Calculated properties

With r2SCAN+rVV10, we obtain for the (11-20) surface of B24SbAs23 (P31m) a surface energy per unit area of 1.42 J m-2.